First-principles data

Compound	Symmetry	Method	Remark	Energy of mixing from RuAgO4 and FeAgO4 in the I41/a structure [meV/atom]
Ag2RuFeO8	I-4, #82	DFT (r2SCAN)	doubtful: the cell and its end members may not have kept one structure	-37.97